{"compound": "YScPt2Sb2", "space_group": "P-4m2", "method": "PET-OMAD-S (machine-learned potential)", "G_VRH [GPa]": 53.30, "aggregate Young's modulus Y (VRH) [GPa]": 137.9, "highest Γ-point phonon frequency of the simulation cell [1/cm]": 233.8, "formation energy referenced to the F-43m phases of YPtSb and ScPtSb [meV per atom]": 9.699, "Poisson's ratio (Voigt–Reuss–Hill average)": 0.293, "aggregate compressional wave velocity VP [km s⁻¹]": 4.354}